DFT results

- Pb2HfSnO6 (space group No. 25): DFT-PBEsol length of lattice vector a 4.109 Å, unit-cell edge length b 5.772 Å, unit-cell edge length c 5.864 Å, D_calc 9.643 g/cm3, mean nearest-neighbor separation 2.104 Å
- ordered GaTe0.5Se0.5, sheet, +1% uniaxial strain along the shortest lattice vector: HSE06@PBE computed smallest direct gap 1.787 eV
- TiNbCo4 (space group No. 216): DFT (LDA) (remark: doubtful) maximum local spin moment 0.000 Bohr magnetons
- ZrHfO4 (space group P4/mmm): SevenNet-0 (machine-learned potential) cell volume per atom 11.1 Å³/atom
- Rb2PdAgF6 (space group Fm-3m): vdW-DF-cx heat of formation -2.16 eV/atom
- Cs2LiBiBr6 (space group Fm-3m), +1% uniaxial strain along [111], other dimensions held: PBE+D3 (remark: doubtful) CBM effective mass 0.49 mₑ
- Co5Ni (space group P2/m), +1.5% biaxial strain in the (001) plane: EAM (force field) cell volume per atom 11.8 Å³/atom
- β-SnS (space group Cmcm), +0.8% uniaxial strain along [001]: rev-vdW-DF2 first-shell S bond distance (max.) 2.913 Å, average lateral strain -0.237 %